Calculated properties

tetragonal Ge4SSeSn4Te6 (I4mm, no. 107) was studied in PET-OMat-S (machine-learned potential) (remark: doubtful: the cell and its end members may not have kept one structure), where its energy of mixing from Ge2Sn2STe3 and Ge2Sn2SeTe3 in the P4mm structure equals 0.387 meV/atom.